First-principles data

r2SCAN predicts that a N_S center in molybdenite (MoS2) [#194] (2H polytype, at the measured lattice, charge 0, C3v symmetry) has an interatomic distance d_N–Mo from the defect N, averaged over 3 adjacent Mo atoms of 2.006 Å and a total spin magnetic moment of 1 μB.